Calculated properties

Calculations on ZnPbHgSnS4 (Pmm2) with r²SCAN (remark: doubtful: the cell and its end members may not have kept one structure) yield a mixing energy relative to Pb2HgSnS4 and Zn2HgSnS4 in the Pmm2 structure of 29.02 meV atom⁻¹.